Simulation summary

Crystal; System; Method; Remark; Isotropic ⁶⁷Zn hyperfine coupling a [MHz]; Axial ⁶⁷Zn hyperfine coupling b (A∥ = a + 2b) [MHz]
wurtzite ZnO; Pb_{Zn}, charge +1, spin 1/2, about C3v symmetry, nucleus: Zn with 4 O at 1.95 to 2.01 Å, 3.31 Å from the atom with the most spin, mean of 3 alike; HSE06; the isotropic part lacks core polarization; -2.66; 0.32